Calculated properties

Ga-doped 4H-SiC (P6₃mc, 1.3×10²¹ cm⁻³, 2.78% of Si sites substituted), charge-neutral periodic doping, hexagonal site bonded to 4 carbon atoms, cell fixed to the undoped r2SCAN lattice, dopant site symmetry 3m, no spin-orbit interaction
functional: r²SCAN
remark: not checked against measurements; another form is close in energy, and other methods may prefer it
number of mobile holes per impurity atom: 1

heavily doped Si (Fd-3m) with Al substituting for 1.85% of the host atoms (9.2×10²⁰ cm⁻³), neutral dopants arranged periodically, fixed undoped r2SCAN cell, without spin-orbit interaction
functional: r²SCAN
remark: not checked against measurements
number of mobile holes per impurity atom: 1